{"compound": "GB diffusion of Ru in the Σ5 (210)[001] symmetric tilt GB of fcc Ir", "method": "DFT (r2SCAN)", "remark": "this method missed its lab check", "activation enthalpy of diffusion in the [001] direction, including any defect formation enthalpy [eV]": 2.81, "activation enthalpy of diffusion in the [12̄0] direction, including any defect formation enthalpy [eV]": 3.26}
{"compound": "diffusion of In along the Σ11 (113)[11̄0] symmetric tilt GB in fcc Rh", "method": "DFT-PBEsol", "remark": "the same calculation in r2SCAN missed its lab check", "activation enthalpy of diffusion in the [11̄0] direction, including any defect formation enthalpy [eV]": 2.68, "activation enthalpy of diffusion in the [332̄] direction, including any defect formation enthalpy [eV]": 3.47, "minimum activation energy over directions, referenced to bulk diffusion [eV]": -1.08, "segregation-corrected activation energy difference, Qgb + E_seg − Q_bulk (easiest direction) [eV]": -1.46}
{"compound": "Sc diffusion along the (11-22)[1-100] symmetric tilt grain boundary in hcp Ru", "method": "DFT-PBEsol", "remark": "the same calculation in r2SCAN missed its lab check", "activation enthalpy of diffusion in the [11̄00] direction, including any defect formation enthalpy [eV]": 4.43, "activation enthalpy of diffusion in the [112̄3̄] direction, including any defect formation enthalpy [eV]": 3.81, "minimum activation energy over directions, referenced to bulk diffusion [eV]": -1.27, "segregation-corrected activation energy difference, Qgb + E_seg − Q_bulk (easiest direction) [eV]": -1.82}
{"compound": "Mg diffusion along the Σ5 (210)[001] symmetric tilt grain boundary in fcc Cu", "method": "DFT (r2SCAN)", "remark": "this method missed its lab check", "activation enthalpy of diffusion in the [001] direction, including any defect formation enthalpy [eV]": 1.33, "activation enthalpy of diffusion in the [12̄0] direction, including any defect formation enthalpy [eV]": 1.33}
{"compound": "Re diffusion along the Σ3 (112)[1-10] symmetric tilt grain boundary in bcc Mo", "method": "DFT (r2SCAN)", "remark": "this method missed its lab check", "activation enthalpy of diffusion in the [11̄0] direction, including any defect formation enthalpy [eV]": 4.29, "activation enthalpy of diffusion in the [111̄] direction, including any defect formation enthalpy [eV]": 4.08, "minimum activation energy over directions, referenced to bulk diffusion [eV]": -0.49, "segregation-corrected activation energy difference, Qgb + E_seg − Q_bulk (easiest direction) [eV]": -0.64}